DFT results

1. La2NiO4 [Fmmm]: DFT-PBE cell parameter a 5.498 Å, unit cell dimension b 5.501 Å, c 12.55 Å, crystal density 7.010 g cm⁻³, mean nearest-neighbor separation 2.138 Å, shortest La–neighbor distance in the first coordination shell 2.333 Å [experiment: density = 7.02 g/cm³ (powder, 298 K, from literature cell parameters, X-ray density)]
2. Al3As8B5 [Pm], under 3 GPa pressure: PBE+D3(BJ) cell parameter a 6.104 Å, unit cell dimension b 3.253 Å, c 12.65 Å, crystal density 4.882 g cm⁻³, mean nearest-neighbor separation 2.060 Å, shortest As–neighbor distance in the first coordination shell 1.996 Å
3. α-strontium disilicide, (111) plane strained biaxially by -3%: DFT (r2SCAN) cell parameter a 6.443 Å, crystal density 3.576 g cm⁻³, mean nearest-neighbor separation 2.619 Å, shortest Sr–neighbor distance in the first coordination shell 3.162 Å, longest Sr–neighbour distance in the first coordination sphere 3.416 Å, out-of-plane strain ε⊥ for the (111) orientation 1.535 % [experiment: unstrained SrSi2 (SrSi2 type, P4332): a = 6.54 Å; unstrained SrSi2 (cubic, P4332): density = 3.45 g/cm³ (about 1.5 wt% Ca impurity, X-ray density)]
4. Ge5Pb2Si5 [P3m1], (0001) plane strained biaxially by -1.6%: DFT (r2SCAN) cell parameter a 4.022 Å, c 20.29 Å, crystal density 5.362 g cm⁻³, mean nearest-neighbor separation 2.428 Å, shortest Si–neighbor distance in the first coordination shell 2.384 Å, longest Si–neighbour distance in the first coordination sphere 2.570 Å
5. BaHf2O6Sr [Amm2]: DFT (LDA) cell parameter a 8.179 Å, unit cell dimension b 5.784 Å, c 5.784 Å, crystal density 8.228 g cm⁻³, mean nearest-neighbor separation 2.205 Å
6. AlGaO8Sc2Si [Cm], (010) plane strained biaxially by -1%: DFT-PBEsol cell parameter a 11.37 Å, unit cell dimension b 2.938 Å, c 9.567 Å, crystal density 4.277 g cm⁻³, mean nearest-neighbor separation 1.856 Å, shortest Sc–neighbor distance in the first coordination shell 1.936 Å
7. GeO6SiSn [Cc]: DFT (r2SCAN) cell parameter a 9.826 Å, unit cell dimension b 9.030 Å, c 5.450 Å, crystal density 4.592 g cm⁻³, mean nearest-neighbor separation 1.717 Å, ∠(a, c) of the conventional cell 109.4 degrees
8. Pt10Sn3Zn3 [Amm2], (100) plane strained biaxially by -2.4%: DFT-PBEsol cell parameter a 8.327 Å, unit cell dimension b 7.499 Å, c 7.887 Å, crystal density 16.88 g cm⁻³, mean nearest-neighbor separation 2.662 Å, shortest Zn–neighbor distance in the first coordination shell 2.618 Å